DFT results

With HSE06, we obtain for AlGaSb2 (P-4m2) (remark: doubtful: it includes the strain energy of another functional's geometry) a formation energy referenced to the F4̄3m phases of GaSb and AlSb of 1.479 meV per atom.